DFT results

r2SCAN run on Ca2NF (I41/amd) finished: per-atom electron population of the occupied N(2p) states = 4.9, centre of gravity of the occupied N 2p states with respect to the top of the valence band = -0.92 eV, per-atom electron population of the occupied F(2p) states = 5.8, centre of gravity of the occupied F 2p states with respect to the top of the valence band = -6.79 eV
r2SCAN run on Sc2VRu5Si2 (P4/mbm) finished: V/N = 14.7 Å^3/atom